formula  space group  case  functional  remark  result
Si (silicon)  -  Hᵢ-Se_{Si} complex, charge 0, spin 1/2, about C3v symmetry, nucleus: Si with 3 Si at 2.34 to 2.35 Å and 1 Se at 2.45 Å, with the most spin, mean of 3 alike  HSE06 hybrid DFT  the cell is far too small for this state  integrated spin magnetization in the atom's Voronoi volume 0.083 electrons; l = 0 projected spin population in the atom's PAW sphere 0.003 electrons; l = 1 component of the spin population in the atom's PAW sphere 0.025 electrons; d-projected spin magnetization within the atom's PAW sphere 0.001 electrons
ordered Hf₀.₅Zr₀.₅O₂  #7  W_{Hf}-Al_{Hf} complex, polar orthorhombic phase, Hf and Zr in alternate (001) planes, charge -2, spin 3/2, about C1 symmetry, nucleus: Hf with 7 O at 2.03 to 2.27 Å, 3.41 Å from the atom with the most spin  DD-PBE0 on HSE06 geometries  -  integrated spin magnetization in the atom's Voronoi volume 0.007 electrons
zircon (ZrSiO₄)  -  V_{O}-P_{Si} complex, charge 0, spin 1/2, about Cs symmetry, nucleus: Zr with 7 O at 2.12 to 2.28 Å, 3.67 Å from the atom with the most spin  HSE06 hybrid DFT  -  integrated spin magnetization in the atom's Voronoi volume 0.152 electrons; l = 0 projected spin population in the atom's PAW sphere 0.013 electrons; l = 1 component of the spin population in the atom's PAW sphere 0.002 electrons; d-projected spin magnetization within the atom's PAW sphere 0.094 electrons; f-electron spin density integrated over the atomic PAW sphere 0.001 electrons
hexagonal lanthana  -  Sb_{La} defect, charge +1, spin 1/2, about C3v symmetry, nucleus: La with 7 O at 2.40 to 2.75 Å, 5.65 Å from the atom with the most spin, mean of 3 alike  HSE06 hybrid DFT  this charge is never the stable one  integrated spin magnetization in the atom's Voronoi volume 0.001 electrons
MgO (magnesia)  -  Co_{Mg} defect, charge +2, spin 1/2, about D3d symmetry, nucleus: Mg with 6 O at 2.07 to 2.13 Å, 2.99 Å from the atom with the most spin, mean of 12 alike  DD-PBE0 on HSE06 geometries  -  integrated spin magnetization in the atom's Voronoi volume 0.001 electrons
monoclinic hafnia  -  Si_{Hf}-Nb_{Hf} complex, charge -1, spin 1, about C1 symmetry, nucleus: Hf with 7 O at 2.05 to 2.27 Å, 3.46 Å from the atom with the most spin  PBEsol on HSE06 geometries  -  integrated spin magnetization in the atom's Voronoi volume 0.013 electrons
AlN (aluminum nitride)  -  Zn_{Al}-Ti_{Al} complex, charge -1, spin 1/2, about Cs symmetry, nucleus: Ti with 4 N at 1.90 to 2.10 Å, part of the defect and with the most spin  r²SCAN on HSE06 geometries  -  integrated spin magnetization in the atom's Voronoi volume 0.854 electrons
HfSiO₄ (hafnium orthosilicate)  #141  P_{Si}-F_{O} complex, charge -1, spin 1/2, about C1 symmetry, nucleus: F with 2 Hf at 2.06 to 2.21 Å and 1 O at 2.36 Å, part of the defect, 2.65 Å from the atom with the most spin  PBEsol on HSE06 geometries  this charge is never the stable one  integrated spin magnetization in the atom's Voronoi volume 0.030 electrons
cubic Y2O3  Ia-3  N on O's site next to interstitial H, charge +1, spin 1/2, about C1 symmetry, nucleus: Y with 5 O at 2.19 to 2.34 Å, 1 N at 2.40 Å and 1 H at 2.66 Å, 2.4 Å from the atom with the most spin  PBEsol on HSE06 geometries  this charge is never the stable one  integrated spin magnetization in the atom's Voronoi volume -0.001 electrons
4H-SiC  P63mc  Nb on Si's site, 4H polytype, charge 0, spin 1/2, on the quasi-cubic site of Si, about C1 symmetry, nucleus: Si with 4 C at 1.85 to 1.89 Å, 3.16 Å from the atom with the most spin  HSE06 hybrid DFT  not fully relaxed  integrated spin magnetization in the atom's Voronoi volume 0.015 electrons; l = 0 projected spin population in the atom's PAW sphere 0.005 electrons; l = 1 component of the spin population in the atom's PAW sphere 0.007 electrons
GaP (gallium(III) phosphide)  -  V_{Ga}-Si_{Ga} complex, charge 0, spin 1, about Cs symmetry, nucleus: P with 4 Ga at 2.36 to 2.39 Å, 3.85 Å from the atom with the most spin, mean of 2 alike  r²SCAN on HSE06 geometries  -  integrated spin magnetization in the atom's Voronoi volume 0.041 electrons
zinc-blende Si₀.₅Ge₀.₅  -  Cr_{Si} defect, an ordered alloy, charge -1, spin 3/2, about C3v symmetry, nucleus: Ge with 3 Si at 2.37 to 2.40 Å and 1 Cr at 2.46 Å, 2.46 Å from the atom with the most spin, mean of 3 alike  r²SCAN on HSE06 geometries  may be spin-contaminated  integrated spin magnetization in the atom's Voronoi volume -0.107 electrons
rutile TiO2  P42/mnm  Ru on Ti's site, charge +2, spin 1, about C2 symmetry, nucleus: Ti with 6 O at 1.89 to 2.13 Å, 3.66 Å from the atom with the most spin, mean of 2 alike  r²SCAN on HSE06 geometries  -  integrated spin magnetization in the atom's Voronoi volume 0.009 electrons
low quartz (silicon dioxide)  -  S_{O}-C_{O} complex, charge +1, spin 1/2, about C1 symmetry, nucleus: Si with 3 O at 1.60 to 1.64 Å and 1 C at 1.86 Å, 1.86 Å from the atom with the most spin  PBEsol on HSE06 geometries  -  integrated spin magnetization in the atom's Voronoi volume 0.017 electrons
tetragonal SrTiO3  I4/mcm  Cr on Ti's site, charge 0, spin 1, about C1 symmetry, nucleus: Ti with 6 O at 1.87 to 2.06 Å, 3.86 Å from the atom with the most spin, mean of 2 alike  r²SCAN on HSE06 geometries  some of the distortion may be the host's own  integrated spin magnetization in the atom's Voronoi volume 0.010 electrons
GaN (gallium(III) nitride)  -  P_{N}-As_{N} complex, charge +1, spin 1/2, about C1 symmetry, nucleus: P with 4 Ga at 2.23 to 2.28 Å, part of the defect, 3.0 Å from the atom with the most spin  DD-PBE0 on HSE06 geometries  -  integrated spin magnetization in the atom's Voronoi volume 0.247 electrons
β-Ga2O3  C2/m  Ca on Ga's site next to Ti on Ga's site, charge +1, spin 1/2, on the Ga site with 6 O at a mean 2.00 Å and the Ga site with 6 O at a mean 2.00 Å, about C1 symmetry, nucleus: Ti with 6 O at 1.81 to 2.11 Å, part of the defect, 5.12 Å from the atom with the most spin  DD-PBE0 on HSE06 geometries  -  integrated spin magnetization in the atom's Voronoi volume 0.000 electrons
GaAs (gallium(III) arsenide)  -  O_{As}-Be_{Ga} complex, charge -1, spin 1/2, about Cs symmetry, nucleus: Ga with 3 As at 2.46 Å, with the most spin  HSE06 hybrid DFT  this charge is never the stable one  integrated spin magnetization in the atom's Voronoi volume 0.410 electrons; l = 0 projected spin population in the atom's PAW sphere 0.117 electrons; l = 1 component of the spin population in the atom's PAW sphere 0.195 electrons; d-projected spin magnetization within the atom's PAW sphere -0.002 electrons
ZnO (zinc(II) oxide)  -  Ru_{Zn} defect, charge 0, spin 2, about Cs symmetry, nucleus: Ru with 4 O at 2.08 to 2.21 Å, part of the defect and with the most spin  r²SCAN on HSE06 geometries  -  integrated spin magnetization in the atom's Voronoi volume 3.177 electrons
C  Fd-3m  O on C's site next to O on C's site, charge -1, spin 1/2, about Cs symmetry, nucleus: C with 4 C at 1.53 to 1.55 Å, 2.33 Å from the atom with the most spin, mean of 2 alike  r²SCAN on HSE06 geometries  -  integrated spin magnetization in the atom's Voronoi volume 0.035 electrons
Ge (germanium)  -  V_{Ge}-C_{Ge} complex, at the measured lattice, charge -2, spin 1, about Cs symmetry, nucleus: Ge with 4 Ge at 2.46 to 2.49 Å, 7.11 Å from the atom with the most spin, mean of 2 alike  HSE06 hybrid DFT  -  integrated spin magnetization in the atom's Voronoi volume 0.038 electrons; l = 0 projected spin population in the atom's PAW sphere 0.003 electrons; l = 1 component of the spin population in the atom's PAW sphere 0.020 electrons; d-projected spin magnetization within the atom's PAW sphere 0.001 electrons
monoclinic zirconium dioxide  -  Te_{O} defect, charge -1, spin 1/2, on the O site with 3 Zr at a mean 2.09 Å, about C1 symmetry, nucleus: Zr with 7 O at 2.04 to 2.39 Å and 1 Te at 3.41 Å, 4.12 Å from the atom with the most spin  PBEsol on HSE06 geometries  -  integrated spin magnetization in the atom's Voronoi volume 0.038 electrons
InP (indium(III) phosphide)  -  S_{P}-O_{P} complex, charge +1, spin 1/2, about Cs symmetry, nucleus: In with 1 O at 2.30 Å and 3 P at 2.57 to 2.59 Å, 3.74 Å from the atom with the most spin, mean of 2 alike  HSE06 hybrid DFT  this charge is never the stable one  integrated spin magnetization in the atom's Voronoi volume 0.075 electrons; l = 0 projected spin population in the atom's PAW sphere 0.023 electrons; l = 1 component of the spin population in the atom's PAW sphere 0.042 electrons; d-projected spin magnetization within the atom's PAW sphere -0.001 electrons
β-silicon nitride  -  Hf_{Si}-C_{Si} complex, charge +1, spin 1/2, about C1 symmetry, nucleus: Si with 4 N at 1.73 to 1.74 Å, 1.73 Å from the atom with the most spin  r²SCAN on HSE06 geometries  -  integrated spin magnetization in the atom's Voronoi volume 0.006 electrons
corundum (aluminum oxide)  -  Oᵢ-Hf_{Al} complex, charge 0, spin 1/2, about C1 symmetry, nucleus: Al with 7 O at 1.88 to 2.12 Å, 1.98 Å from the atom with the most spin  DD-PBE0 on HSE06 geometries  this charge is never the stable one  integrated spin magnetization in the atom's Voronoi volume -0.007 electrons